DFT results

Al<sub>4</sub>Hf<sub>3</sub>C<sub>6</sub> (space group #166), -2.25% biaxial strain in the (0001) plane by vdW-DF-C09 → density of states within about 0.4 eV of the Fermi level 0.136 states/eV per atom
SnGeSi<sub>2</sub>O<sub>8</sub> (space group #65), +0.8% biaxial strain in the (001) plane by optB88-vdW → calculated smallest direct gap 1.921 eV